Task: estimate the r²SCAN+rVV10 result for Ag2PbTe2S (space group Cmc21).
Answer: density ρ 6.39 g/cm³, formation energy with respect to competing phases 198 meV per atom and cohesive energy per atom 2.97 eV per atom